formula, symmetry, case, theory, remark, result
model 2 of the a-SiO2/a-InGaZnO4 interface with a nearby oxygen vacancy, -, 3.2 angstroms inside the InGaZnO4 (amorphous) from interface 1, DFT-HSE06, one site in one model; one charge is only metastable; the defect moves or rebonds away from this site; an unsure charge correction; a lower structure may be missing; this method missed its lab check, (+2/+1) charge transition level above the VBM of amorphous InGaZnO4 4.23 eV
excess carbon atom in a-Ta4N5, -, "single-cell result, most stable binding site, local environment Ta 2.11, 2.19, 2.19, 2.27, 2.27 Å", DFT-r2SCAN, "a most stable site has a host atom moved to another place, and a lower one may have been missed; a learned potential made the glass", "vibrational frequency ν_min of C (lowest of 3 modes, fixed host) 438 cm-1; frequency of the second-lowest of the three carbon vibrational modes with the host held fixed 580 cm-1; ω_max of the three C vibrational modes in the frozen-host approximation 677 cm-1"
cubic InAs, F-43m, pure shear stress on the (110) plane in the [001] direction, DFT-r2SCAN, -, Cauchy shear stress τ under 1.4% shear deformation 0.53 GPa; Cauchy shear stress τ under 3.5% shear deformation 1.34 GPa; Cauchy shear stress τ under 7% shear deformation 2.70 GPa; Cauchy shear stress τ under 10.5% shear deformation 4.02 GPa; Cauchy shear stress τ under 14% shear deformation 5.33 GPa; Cauchy shear stress τ under 17.5% shear deformation 6.58 GPa
ZrSiO4, I41/amd, "interstitial H next to interstitial H, charge 0, C2 symmetry, atom: the other of the defect's two H, with 1 H and 1 Zr as neighbours", DFT-r2SCAN, -, "highest single-atom vibrational wavenumber with all other atoms frozen 3171 cm-1; ν̃_E (intermediate-stiffness axis, all other atoms fixed) 995 cm-1; single-atom vibrational frequency in the softest direction with all other atoms frozen 791 cm-1"
"SnGeSSe in SnS-type monolayer form, Ge and Se up, Sn and S down", -, after relaxation of an initially polar structure, DFT (LDA), not checked against measurements, lattice parameter in the armchair direction 4.066 Å; lattice constant along the zigzag direction 3.962 Å; distance between the top and bottom atomic planes 2.66 Å; polar metal displacement (armchair direction) 0.211 Å; in-plane P_2D 230 pC/m; voltage of the top-side vacuum with respect to the bottom-side vacuum -0.424 V
"bare (010) surface of NiSi (space group Pnma, b < a and b < c)", -, "N atom (bonded to H, C and Si) of intact adsorbed SiH2(NHtBu)2, surface concentration Γ = 0.44 nm⁻²", r2SCAN ΔSCF on r2SCAN+rVV10 geometries, "its lab check passed, but had no case like this; the thin slab distorts; the surface is metastable, as it has a lower form", "N 1s binding energy (referenced to the Fermi level, calibrated to one measured line) 398.59 eV"
c-Si, -, "interstitial chlorine atom neighboring substitutional sulfur, most stable configuration of each charge state", DFT-r2SCAN, -, "V_rel (q = +1, EF = VBM) 18.4 Å3; V_rel (q = +1, EF = CBM) 15.6 Å3; minimum dE_f/dε over defect orientations for biaxial tensile strain in the (001) plane, q = +1, EF at the VBM -141 meV/%; upper bound over defect orientations of the formation energy change per unit tensile biaxial strain in the (001) plane, charge +1, Fermi level at VBM -141 meV/%; dE_f/dε for uniaxial stress ∥ [110] (ε > 0 in tension, q = +1, EF = E_VBM, min. over orientations) -179 meV/%; formation energy change per unit tensile strain under [110] uniaxial stress, highest value over orientations, q = +1, EF at the valence band maximum 47 meV/%"
"diamond(111), with one H on each top C atom", -, "ordered monolayer of the alkene C10H20 (C-H* + R-CH=CH2 → C-CH2CH2R*, R = octyl), 4.56 molecules per nm², 1 per cell", rev-vdW-DF2, this kind of calculation missed its lab check, "SAM thickness (uncoated surface's top atom to molecules' top atom, H atoms excluded) 10.8 Å"